| formula | symmetry | system | method | remark | result |
|---|---|---|---|---|---|
| Pb6CdSe7 | I4/mmm | -0.5% biaxial strain in the (110) plane | GW (G0W0 from r²SCAN) | doubtful: the step to a band edge, which was taken from another method's bands, may not hold here | computed electronic band gap 0.90 eV |
| KLiPdCl6 | P312 | - | r²SCAN+D3(BJ) | - | formation energy per atom -1.32 eV per atom |
| tetragonal YAg2In4 | No. 123 | - | DFT (LDA) | - | average DOS within approximately ±0.2 eV of the Fermi level 0.375 states/eV per atom |
| C54 titanium digermanide | - | (100) in-plane biaxial strain of +1% | DFT-r2SCAN | - | average DOS within approximately ±0.2 eV of the Fermi level 0.350 states/eV per atom; strain energy 3.055 meV/atom; average in-plane stress (σxx + σyy)/2 (tensile > 0) 2.874 GPa |
| cubic ScRhZn4 | No. 216 | under uniaxial strain of +2.4% in the [001] direction, other dimensions fixed | DFT-r2SCAN | doubtful | mean clamped-ion dielectric constant 28.41; directionally averaged long-wavelength refractive index 5.330 |
| TiSi2C3 | P3m1 | -1% uniaxial strain along [0001] | evGW0@r²SCAN | - | computed electronic band gap 1.81 eV |
| Mg2HgGe | Fm-3m | - | PET-MAD-S 1.6 (machine-learned potential) | without LO-TO splitting | top zone-centre optical mode 201 cm-1 |
| monoclinic In2Ga4Te3SSe2 | No. 8 | - | rev-vdW-DF2 | doubtful: it includes the strain energy of another functional's geometry | formation energy per atom -0.41 eV per atom |